Simulation summary

HSE06 predicts that Li4HfO4 (space group Cmcm) has a volume per atom of 11 A^3/atom.